First-principles data

r2SCAN ΔSCF on r2SCAN+rVV10 geometries predicts that a Cl atom (in C2H5Cl2HfO2; bonded to Hf; one of 2 alike) of the adsorbed product of the step O-HfCl3* + glycol → O-HfCl2(OCH2CH2OH)* + HCl (earlier: HfCl4 binds at O-H and loses Cl as HCl) on α-cristobalite SiO2(101) surface with 4.9 single silanol groups per nm² (0.61 nm⁻² coverage) (remark: its lab check passed, but had no case like this; the product may have lower forms) has a core-level Cl 2p3/2 binding energy (from the vacuum level of the adsorbate-free surface, calibrated to one measured line) of 204.61 eV.
PBEsol ΔSCF on r2SCAN+rVV10 geometries predicts that a Cl atom (in BCl2; bonded to B, and to Al of the surface; one of 2 alike) of reacted BCl3 (split into BCl2 (on Al and O) and Cl (on Al)) on bare (0001) surface of α-Al2O3 (0.73 nm⁻² coverage) (remark: its lab check passed, but had no case like this; other products may be lower) has a core-level Cl 2p3/2 binding energy (from the vacuum level of the adsorbate-free surface, calibrated to one measured line) of 204.92 eV.
PBEsol ΔSCF on r2SCAN+rVV10 geometries gives a Cl atom (bonded to 3 Ru of the surface) of reacted Si(nPr)Cl3 (split into C3H7Cl2Si (on Ru) and Cl (on Ru)) on clean (0001) surface of ruthenium (0.99 nm⁻² coverage) (remark: its lab check passed, but had no case like this; other products may be lower) a core-level Cl 2p3/2 binding energy (from the Fermi level, calibrated to one measured line) of 199.01 eV.